Simulation summary

Q: What does r2SCAN+U give for NiInF6 (space group P-1)?
A: The electron density-of-states effective mass is 7.3 m_e, the conduction-band effective DOS at 300 K is 5e+20 per cm³, the gap to the next-higher conduction band in the same spin channel is 4.82 eV, the separation between the spin-up and spin-down conduction band minima is 1.50 eV, the hole effective mass m_p* is 2.4 m_e and the DOS effective mass m*_DOS (holes) is 1.8 m_e.

Task: estimate the r2SCAN+rVV10 result for CdS (space group P63mc).
Answer: electron density-of-states effective mass 0.16 m_e, conduction-band effective DOS at 300 K 1.6e+18 per cm³, energy of the next conduction band above the lowest one 0.79 eV, hole effective mass m_p* 1.2 m_e, DOS effective mass m*_DOS (holes) 2.1 m_e and effective density of states for holes at T = 300 K 7.4e+19 per cm³
Experimentally, CdS (phase not stated) has a hole mass of 0.8 m_e (weighted average).

Q: What does r2SCAN meta-GGA give for Mg2SnNb2O8 (space group C2/c)?
A: The electron density-of-states effective mass is 23 m_e, the conduction-band effective DOS at 300 K is 2.8e+21 per cm³, the energy of the next conduction band above the lowest one is 0.00 eV, the hole effective mass m_p* is 5.3 m_e, the DOS effective mass m*_DOS (holes) is 6.3 m_e and the effective density of states for holes at T = 300 K is 4e+20 per cm³.

Task: estimate the r2SCAN meta-GGA result for Sr2Mg2GeSi (space group P-6m2).
Answer: electron density-of-states effective mass 0.80 m_e, conduction-band effective DOS at 300 K 1.8e+19 per cm³, energy of the next conduction band above the lowest one 0.45 eV, hole effective mass m_p* 0.20 m_e, DOS effective mass m*_DOS (holes) 0.50 m_e and effective density of states for holes at T = 300 K 8.9e+18 per cm³